First-principles data

Task: estimate the HSE result for the (110) surface of RuIr2NiAl4 [P4mm] (10.5 Å film) (remark: doubtful: it includes the strain energy of another functional's geometry).
Answer: E_surf 2.30 J/m^2

Q: What does r²SCAN+D3(BJ)-ATM give for MgCdSTe (11-20) [No. 160] (8.6 Å film)?
A: The E_surf is 0.40 J/m^2.

Q: What does PET-OMat-S (machine-learned potential) give for the (100) surface of Y2Rh2Zn [C2/c] (19.1 Å film)?
A: The E_surf is 1.18 J/m^2.

Task: estimate the PBEsol+U result for the (110) surface of Sc4CoSb (scandium cobalt antimonide) [No. 15] (12.8 Å film) (remark: doubtful: it includes the strain energy of another functional's geometry).
Answer: E_surf 0.97 J/m^2

Task: estimate the vdW-DF2 result for the (100) surface of RuIr2Co intermetallic [No. 139] (7.5 Å film) (remark: doubtful: it includes the strain energy of another functional's geometry).
Answer: E_surf 2.15 J/m^2

Q: What does GGA-PBEsol give for the (110) surface of Ta3W4Cr [P4/mmm] (4.5 Å film)?
A: The E_surf is 3.18 J/m^2.

Task: estimate the HSE result for the (110) surface of FeRhCoGa intermetallic [No. 216] (4.1 Å film) (remark: doubtful: it includes the strain energy of another functional's geometry).
Answer: E_surf 2.03 J/m^2

Task: estimate the GGA-PBEsol result for the (010) surface of Nb5Mo [Cmmm] (13.7 Å film).
Answer: E_surf 2.38 J/m^2

Task: estimate the HSE result for the (001) surface of La2GaTe (lanthanum gallium telluride) [No. 63] (17.4 Å film) (remark: doubtful: it includes the strain energy of another functional's geometry).
Answer: E_surf 0.86 J/m^2

Q: What does PET-OMat-S (machine-learned potential) give for the (10-10) surface of Sc3CuZn3Si2 (scandium copper zinc silicide) [No. 189] (16.6 Å film)?
A: The E_surf is 1.54 J/m^2.

Task: estimate the HSE result for the (100) surface of Sr3Al2Sn2 [Immm] (4.5 Å film) (remark: doubtful: it includes the strain energy of another functional's geometry).
Answer: E_surf 0.79 J/m^2

Task: estimate the LDA result for the (100) surface of Y4Al2O (yttrium aluminum oxide) [No. 139] (6.8 Å film) (remark: doubtful: it includes the strain energy of another functional's geometry).
Answer: E_surf 1.25 J/m^2